Relaxed structures from a DFT study of the etch step (*O)3SiF + HF(g) → (*O)2SiF2 + *OH (HF breaking the Si-O back bond; biaxially strained by +4%) on α-cristobalite SiO2(101) with 4.9 single silanols per nm²

They can include metastable forms, forms that only their symmetry keeps from distorting, and reference structures, such as a clean host or a free molecule. Many lattices were held, and may come from another functional. Learned potentials proposed many of the starting structures, and made any amorphous part.

A slab (2 F, 16 H, 63 O and 32 Si atoms), relaxed in r2SCAN+rVV10 with the first 40 atoms held:
113
Lattice="13.371 0 0 -2.1345 13.1995 0 0 0 22.5" pbc="T T F"
H 7.363 2.926 6
H 3.487 6.226 6
H -0.39 9.526 6
H 9.105 12.826 6
H 1.799 0.191 6.474
H 11.294 3.491 6.474
H 7.417 6.791 6.474
H 3.541 10.091 6.474
O 6.095 1.146 7.332
O 2.218 4.446 7.332
O 11.713 7.746 7.332
O 7.837 11.046 7.332
Si 6.853 2.644 7.355
Si 2.976 5.944 7.355
Si -0.9 9.243 7.355
Si 8.595 12.543 7.355
Si 2.344 0.306 7.843
O 9.637 0.539 7.774
Si 11.839 3.606 7.843
O 5.761 3.838 7.774
Si 7.962 6.906 7.843
O 1.884 7.138 7.774
Si 4.086 10.206 7.843
O 11.379 10.438 7.774
O 0 2.928 7.898
O 9.494 6.228 7.898
O 5.618 9.528 7.898
O 1.742 12.828 7.898
Si 5.441 0.018 8.345
O 2.478 1.913 8.29
Si 1.565 3.317 8.345
O 11.973 5.213 8.29
Si 11.059 6.617 8.345
O 8.097 8.513 8.29
Si 7.183 9.917 8.345
O 4.22 11.813 8.29
O 8.118 2.68 8.414
O 4.241 5.98 8.414
O 0.365 9.28 8.414
O 9.86 12.58 8.414
Si 9.468 1.817 8.78
O 10.785 2.78 8.766
Si 5.592 5.12 8.779
O 6.911 6.079 8.767
Si 1.714 8.42 8.776
O 3.033 9.38 8.771
Si 11.208 11.717 8.777
O -0.843 12.679 8.77
O 5.459 0.616 9.84
O 1.608 3.913 9.839
O 11.123 7.22 9.833
O 7.196 10.508 9.843
O 9.324 1.274 10.296
O 5.429 4.583 10.292
O 1.534 7.88 10.285
O 11.036 11.171 10.285
Si 4.865 0.427 11.325
O 0.104 2.367 11.343
Si 1.023 3.699 11.327
Si 10.559 7.06 11.334
O 5.988 8.651 11.281
Si 6.671 10.13 11.323
O 9.556 5.793 11.381
O 1.953 12.215 11.412
O 3.837 1.632 11.648
O 0.136 4.987 11.715
O 9.753 8.395 11.714
Si 9.792 1.676 11.787
Si 5.885 4.761 11.831
Si 2.025 8.139 11.801
O 5.574 11.242 11.761
Si 11.51 11.484 11.798
O 9.84 3.278 11.968
O 7.426 4.312 12.022
O 3.563 7.686 11.955
O -0.342 10.979 12.002
O 11.259 1.094 12.108
O -1.915 13.065 12.106
O 1.916 9.695 12.207
Si 8.985 4.604 12.322
O 5.746 6.282 12.335
Si 5.126 7.768 12.341
O 7.925 10.174 12.345
O 6.098 0.519 12.364
Si 12.843 1.271 12.365
O 2.258 3.599 12.371
O 11.806 6.903 12.353
Si 1.221 11.141 12.376
Si 3.635 2.828 12.727
O 4.921 3.807 12.71
H 5.234 11.144 12.658
O 8.716 1.037 12.816
Si -0.169 6.19 12.75
O 1.06 7.249 12.754
Si 9.349 9.55 12.768
O 10.514 10.678 12.789
Si 7.285 0.676 13.41
O 5.216 8.453 13.814
O 13.064 1.762 13.899
O 9.141 4.994 13.891
O 1.438 11.711 13.883
O 3.404 2.26 14.232
F 5.269 12.536 14.243
H 0.577 1.653 14.265
H 10.023 4.932 14.27
O -0.438 5.631 14.253
H 6.073 8.47 14.251
O 9.106 8.952 14.259
F 6.852 1.782 14.453
H 0.216 5.043 14.638
H 1.297 11.114 14.621
H 4.183 1.977 14.718
H 9.8 8.422 14.657

A slab (2 F, 16 H, 63 O and 32 Si atoms), relaxed in r2SCAN+rVV10 with the first 40 atoms held:
113
Lattice="13.371 0 0 -2.1345 13.1995 0 0 0 22.5" pbc="T T F"
H 7.363 2.926 6
H 3.487 6.226 6
H -0.39 9.526 6
H 9.105 12.826 6
H 1.799 0.191 6.474
H 11.294 3.491 6.474
H 7.417 6.791 6.474
H 3.541 10.091 6.474
O 6.095 1.146 7.332
O 2.218 4.446 7.332
O 11.713 7.746 7.332
O 7.837 11.046 7.332
Si 6.853 2.644 7.355
Si 2.976 5.944 7.355
Si -0.9 9.243 7.355
Si 8.595 12.543 7.355
Si 2.344 0.306 7.843
O 9.637 0.539 7.774
Si 11.839 3.606 7.843
O 5.761 3.838 7.774
Si 7.962 6.906 7.843
O 1.884 7.138 7.774
Si 4.086 10.206 7.843
O 11.379 10.438 7.774
O 0 2.928 7.898
O 9.494 6.228 7.898
O 5.618 9.528 7.898
O 1.742 12.828 7.898
Si 5.441 0.018 8.345
O 2.478 1.913 8.29
Si 1.565 3.317 8.345
O 11.973 5.213 8.29
Si 11.059 6.617 8.345
O 8.097 8.513 8.29
Si 7.183 9.917 8.345
O 4.22 11.813 8.29
O 8.118 2.68 8.414
O 4.241 5.98 8.414
O 0.365 9.28 8.414
O 9.86 12.58 8.414
Si 9.468 1.817 8.78
O 10.785 2.781 8.766
Si 5.592 5.12 8.778
O 6.911 6.079 8.768
Si 1.714 8.42 8.775
O 3.034 9.38 8.771
Si 11.209 11.718 8.777
O -0.842 12.68 8.771
O 5.458 0.614 9.841
O 1.609 3.914 9.839
O 11.12 7.216 9.834
O 7.199 10.506 9.845
O 9.324 1.276 10.298
O 5.424 4.584 10.291
O 1.534 7.878 10.284
O 11.042 11.173 10.286
Si 4.86 0.427 11.325
O 0.093 2.385 11.347
Si 1.023 3.708 11.328
Si 10.562 7.069 11.339
O 5.981 8.652 11.275
Si 6.676 10.125 11.324
O 9.556 5.806 11.402
O 1.956 12.214 11.423
O 3.834 1.635 11.647
O 0.147 5.004 11.713
O 9.762 8.41 11.71
Si 9.794 1.685 11.786
Si 5.888 4.76 11.827
Si 2.031 8.136 11.797
O 5.59 11.245 11.771
Si -1.854 11.498 11.795
O 9.842 3.286 11.961
O 7.426 4.3 12.008
O 3.566 7.669 11.952
O -0.334 11.004 12.003
O 11.258 1.1 12.114
O -1.911 13.08 12.096
O 1.947 9.699 12.191
Si 8.98 4.605 12.326
O 5.76 6.281 12.333
Si 5.128 7.762 12.335
O 6.093 0.526 12.366
Si 12.841 1.282 12.367
O 2.258 3.6 12.372
O 11.812 6.914 12.354
O 7.923 10.154 12.354
Si 1.226 11.129 12.386
Si 3.636 2.832 12.726
O 4.923 3.81 12.71
H 5.302 11.178 12.689
O 8.714 1.049 12.817
Si -0.165 6.201 12.753
O 1.061 7.264 12.758
Si 9.363 9.56 12.771
O 10.519 10.697 12.787
Si 7.283 0.691 13.406
O 5.214 8.449 13.81
O 13.067 1.764 13.903
O 9.101 4.971 13.902
O 1.363 11.612 13.932
O 3.413 2.262 14.231
F 5.259 12.546 14.239
H 0.576 1.639 14.273
H 9.986 5.036 14.275
O -0.436 5.636 14.253
H 6.068 8.444 14.254
O 9.144 8.969 14.267
F 6.847 1.788 14.456
H 1.988 11.14 14.487
H 0.204 5.029 14.632
H 4.2 2.025 14.73
H 9.916 8.691 14.764
